Compound  Space group  System  Theory  Remark  Result
GaAl3P3As  Pm, No. 6  neutral vacancy on the arsenic sublattice (VAs), supercell size: 32 atoms  HSEsol  doubtful  theoretical largest energy gap near the Fermi level 1.253 eV; net μ_spin per cell 0.003 μB; maximum site-projected spin moment 0.001 μB
CdZn3SeTe3  R3m  -  PBEsol  -  theoretical largest energy gap near the Fermi level 0.841 eV; theoretical energy gap between occupied and unoccupied states 0.841 eV